compound	case	theory	calculated minimum direct band gap [eV]
ZrMo2O8	sheet	DFT (PBEsol)	3.383